We ran optB86b-vdW on a bilayer of HfSSe (S-Hf-Se from the bottom) in AbC AbC stacking (site order: bottom to top, uppercase = anion) (remark: not checked against measurements) and found that its valence-band maximum (VBM) vs. vacuum above the slab is -5.844 eV and its conduction-band minimum (CBM) measured from the upper-surface vacuum level is -5.212 eV.